DFT results

At the DFT (PBEsol) level, Si₃C₂Sn (space group Cm, monoclinic) shows a volume per atom of 16 Å³ per atom.
At the HSE06 hybrid DFT level, CsKCd₂P₂ (space group P-3m1, trigonal) shows a computed minimum vertical band gap of 0.927 eV.
At the PET-MAD-S 1.6 (machine-learned potential) level, Pb₄GeSn₃ (space group Cmm2, orthorhombic) (+1.2% uniaxial strain along [001]) (remark: without LO-TO splitting) shows a highest phonon wavenumber at q = 0 (without LO–TO splitting) of 199 cm-1.
According to RPA@r2SCAN, SiZrCN (space group R3m) has a formation enthalpy of -0.5 eV/atom.
According to HSE06 hybrid DFT, K2Mg2Si2O7 (space group P-31m) (at 1.5 GPa) has a computed energy band gap of 7.1 eV.
According to r2SCAN meta-GGA, Hf₃VO₈ (space group Immm, orthorhombic) has a magnetization M of 0.1 μ_B/atom.
At the HSE06+D3 level, elemental sulfur (space group Cmme, orthorhombic) (at 8 GPa) shows a cell length a of 3.677 angstrom, a cell parameter along the b axis of 8.839 angstrom, a unit-cell edge length c of 4.594 angstrom, a ρ of 2.852 g cm⁻³, an average nearest-neighbour interatomic distance of 1.847 angstrom and a minimum first-shell distance around S of 1.847 angstrom. As measured, S (rhombic α, Fddd) at ambient pressure has a density of 2.07 g/cm³ (293 K).
At the LDA (VWN) level, Sn₂HfTe₆ (space group C2/m, monoclinic) shows an electronic density of states near the Fermi level (within about 0.2 eV) of 0.693 states/eV per atom.
According to HSE06 hybrid DFT, LaRuCoAs₂ (space group I-4m2, tetragonal) has a computed energy band gap of 0.0 eV.
At the HISS level, Ca2PdIn (space group Cmmm) shows a volume per atom of 26 Å³ per atom.
At the SevenNet-0 (machine-learned potential) level, LuFCl₂ (space group C2/c, monoclinic) shows a volume per atom of 20 Å³ per atom.
According to HSE06 hybrid DFT, VInF₃ (space group Pm-3m, cubic) has a computed energy band gap of 2.3 eV.
At the DFT (PBEsol) level, Na3As (space group Pm-3m) shows a minimum optical phonon frequency ω_min at the Γ point (imaginary modes negative) of 57.99 cm-1.
At the DFT (PBEsol) level, HfFeNiSi₂ (space group I-4m2, tetragonal) shows a formation enthalpy of -0.8 eV/atom.
At the r2SCAN meta-GGA level, WMoC (space group P-3m1) shows an e-ph resistivity at 300 K (I ∥ ab) of 20.80 uOhm cm, a c-axis electron-phonon resistivity at 300 K of 18.58 uOhm cm, an electron-phonon coupling strength λ of 0.622 and a 300 K electron mean free path of 5.008 nm.
At the r2SCAN meta-GGA level, Sn4HgPbS2Te4 (space group Cm) shows a Voigt–Reuss–Hill shear modulus of 12.12 GPa, a Young's modulus (Voigt–Reuss–Hill average) of 30.38 GPa, a Hill-averaged Poisson ratio of 0.254, a polycrystalline P-wave velocity of 2.397 km/s and a transverse elastic wave velocity in the polycrystal of 1.377 km/s.
According to DFT (PBEsol), FeCo₄Ga₃ (space group P4/mmm, tetragonal) has a transverse elastic wave velocity in the polycrystal of 3.016 km/s and an elastic Debye temperature θD of 447.2 K.
According to DFT-LDA, InCl₂Br (space group C2/m, monoclinic) has a minimum optical phonon frequency ω_min at the Γ point (imaginary modes negative) of 53.47 cm-1.
According to HSE06+D3, SrOBr (space group C2/m, monoclinic) has a computed minimum vertical band gap of 5.068 eV.
According to HSE06 hybrid DFT, In₂Ga₄AlSb₇ (space group Imm2, orthorhombic) has a computed energy band gap of 0.7 eV.
According to HSE06 hybrid DFT, TaCu₂ (space group P6/mmm, hexagonal) has a computed energy band gap of 0.0 eV.
According to PET-OMat-S (machine-learned potential), InGaN₂ (space group P-4m2, tetragonal) (+1% biaxial strain in the (100) plane) has a strain-induced change in total energy of 2.541 meV/atom and a half-trace of the in-plane stress tensor (compression negative) of 2.923 GPa.
At the DFT (PBEsol) level, Mg₂NiAu₃ (space group R-3m, rhombohedral) shows a minimum optical phonon frequency ω_min at the Γ point (imaginary modes negative) of -29.37 cm-1.
According to PET-OMAD-S+D3(BJ) (machine-learned potential), In₇As₂Sb₅ (space group R3m, rhombohedral) has a minimum optical phonon frequency ω_min at the Γ point (imaginary modes negative) of 20.09 cm-1, a lattice thermal conductivity at 300 K, averaged over x, y and z of 6.334 W/m·K, a 300 K lattice thermal conductivity (LTC) transverse to the c axis of 6.539 W/m·K, a κL along the c axis at 300 K of 5.922 W/m·K and a κl,avg (300 K, no isotope scattering) of 6.355 W/m·K.